Computed values

Ni₂PtAu intermetallic (P4/mmm, no. 123); r²SCAN; plasma frequency 6.05 eV; rms Fermi velocity 4.50 ×10⁵ m/s; resistivity times mean free path 8.01 ×10⁻¹⁶ Ω m²; lowest plasma frequency 5.65 eV; highest plasma frequency 6.24 eV; resistivity times mean free path along best axis 7.02 ×10⁻¹⁶ Ω m²
V3Ni12Al (P-6m2); r²SCAN; plasma frequency 1.99 eV; rms Fermi velocity 1.76 ×10⁵ m/s; resistivity times mean free path 25.4 ×10⁻¹⁶ Ω m²; lowest plasma frequency 1.66 eV; highest plasma frequency 2.13 eV; resistivity times mean free path along best axis 22.7 ×10⁻¹⁶ Ω m²
Ag₃MnBr₇ (silver manganese bromide) (Cm, no. 8); r2SCAN+U+rVV10; plasma frequency 1.02 eV; rms Fermi velocity 1.48 ×10⁵ m/s; resistivity times mean free path 75.5 ×10⁻¹⁶ Ω m²; lowest plasma frequency 0.91 eV; highest plasma frequency 1.16 eV; resistivity times mean free path along best axis 59.9 ×10⁻¹⁶ Ω m²
Mg₂NbPd₉ intermetallic (P4/mmm, no. 123); r²SCAN; plasma frequency 3.91 eV; rms Fermi velocity 3.88 ×10⁵ m/s; resistivity times mean free path 14.7 ×10⁻¹⁶ Ω m²; lowest plasma frequency 2.69 eV; highest plasma frequency 4.40 eV; resistivity times mean free path along best axis 12.5 ×10⁻¹⁶ Ω m²
Nb₃Mo₂Ru intermetallic (Cmmm, no. 65); r²SCAN; plasma frequency 5.20 eV; rms Fermi velocity 5.32 ×10⁵ m/s; resistivity times mean free path 10.9 ×10⁻¹⁶ Ω m²; lowest plasma frequency 5.11 eV; highest plasma frequency 5.34 eV; resistivity times mean free path along best axis 10.6 ×10⁻¹⁶ Ω m²
Ti₂TaNb₂B₆ (titanium tantalum niobium boride) (Cmmm, no. 65); r²SCAN; plasma frequency 3.61 eV; rms Fermi velocity 5.20 ×10⁵ m/s; resistivity times mean free path 20.5 ×10⁻¹⁶ Ω m²; lowest plasma frequency 2.97 eV; highest plasma frequency 4.40 eV; resistivity times mean free path along best axis 14.4 ×10⁻¹⁶ Ω m²
Ni2IrPdAl4 (R-3m); r²SCAN; plasma frequency 5.15 eV; rms Fermi velocity 6.32 ×10⁵ m/s; resistivity times mean free path 13.1 ×10⁻¹⁶ Ω m²; lowest plasma frequency 4.70 eV; highest plasma frequency 5.36 eV; resistivity times mean free path along best axis 11.9 ×10⁻¹⁶ Ω m²
Ca₂Au₃Si (calcium gold silicide) (Pmm2, no. 25); r²SCAN; plasma frequency 4.91 eV; rms Fermi velocity 7.51 ×10⁵ m/s; resistivity times mean free path 16.3 ×10⁻¹⁶ Ω m²; lowest plasma frequency 4.66 eV; highest plasma frequency 5.25 eV; resistivity times mean free path along best axis 14.6 ×10⁻¹⁶ Ω m²
LaZrCo10 (Pmmm); r²SCAN; plasma frequency 3.23 eV; rms Fermi velocity 2.84 ×10⁵ m/s; resistivity times mean free path 17.7 ×10⁻¹⁶ Ω m²; lowest plasma frequency 2.68 eV; highest plasma frequency 3.97 eV; resistivity times mean free path along best axis 12.8 ×10⁻¹⁶ Ω m²
Hf₃RhGe₃ (hafnium rhodium germanide) (C2/m, no. 12); r²SCAN; plasma frequency 2.75 eV; rms Fermi velocity 3.71 ×10⁵ m/s; resistivity times mean free path 26.2 ×10⁻¹⁶ Ω m²; lowest plasma frequency 2.43 eV; highest plasma frequency 3.19 eV; resistivity times mean free path along best axis 20.1 ×10⁻¹⁶ Ω m²
AgGa9Al2 (C2/m); r²SCAN; plasma frequency 8.40 eV; rms Fermi velocity 12.4 ×10⁵ m/s; resistivity times mean free path 9.13 ×10⁻¹⁶ Ω m²; lowest plasma frequency 7.28 eV; highest plasma frequency 8.97 eV; resistivity times mean free path along best axis 8.01 ×10⁻¹⁶ Ω m²
Sc2HfZr (R3m); r²SCAN; plasma frequency 2.93 eV; rms Fermi velocity 2.55 ×10⁵ m/s; resistivity times mean free path 16.0 ×10⁻¹⁶ Ω m²; lowest plasma frequency 2.17 eV; highest plasma frequency 3.24 eV; resistivity times mean free path along best axis 13.4 ×10⁻¹⁶ Ω m²
La₅Zn₂Bi intermetallic (I4/mcm, no. 140); r²SCAN; plasma frequency 1.91 eV; rms Fermi velocity 2.43 ×10⁵ m/s; resistivity times mean free path 35.3 ×10⁻¹⁶ Ω m²; lowest plasma frequency 1.68 eV; highest plasma frequency 2.30 eV; resistivity times mean free path along best axis 26.8 ×10⁻¹⁶ Ω m²
Ni₃InAs (nickel indium arsenide) (Pmmn, no. 59); r²SCAN; plasma frequency 4.22 eV; rms Fermi velocity 4.35 ×10⁵ m/s; resistivity times mean free path 12.8 ×10⁻¹⁶ Ω m²; lowest plasma frequency 2.79 eV; highest plasma frequency 5.50 eV; resistivity times mean free path along best axis 8.07 ×10⁻¹⁶ Ω m²
Ba₂PdCuAl₆ intermetallic (R3̄m, no. 166); r²SCAN; plasma frequency 3.17 eV; rms Fermi velocity 5.89 ×10⁵ m/s; resistivity times mean free path 30.7 ×10⁻¹⁶ Ω m²; lowest plasma frequency 3.07 eV; highest plasma frequency 3.35 eV; resistivity times mean free path along best axis 29.7 ×10⁻¹⁶ Ω m²
CaTiTaIr₂ intermetallic (I4̄m2, no. 119); r²SCAN; plasma frequency 3.50 eV; rms Fermi velocity 3.90 ×10⁵ m/s; resistivity times mean free path 16.7 ×10⁻¹⁶ Ω m²; lowest plasma frequency 3.45 eV; highest plasma frequency 3.61 eV; resistivity times mean free path along best axis 15.0 ×10⁻¹⁶ Ω m²